First-principles data

bcc elemental rubidium, substitutional strontium impurity (Sr(Rb)), 1 in every 32 substituted
functional: MACE-MPA-0 (machine-learned potential)
energy of substitution: 0.58 eV

HfSn (11-20) surface (space group R-3m), 6.4 Å thin film
functional: DFT-PBEsol
E_vac − E_F: 3.60 eV

wurtzite indium monoarsenide (10-10) surface (space group P6_3mc), 11.2 Å thin film
functional: r2SCAN+rVV10
remark: doubtful: it includes the strain energy of another functional's geometry
specific surface energy: 0.60 J m⁻²
observed: InAs (F-43m): surface energy 0.43 J/m² (single crystal, (110) face, indentation)

Co3NiSi8 (space group Cmmm), neutral Si vacancy (next to 3 Co and 1 Ni), 24-atom cell
functional: DFT-PBE
near-Fermi-level density of states (DOS, window half-width ≈ 0.4 eV): 0.369 states/eV per atom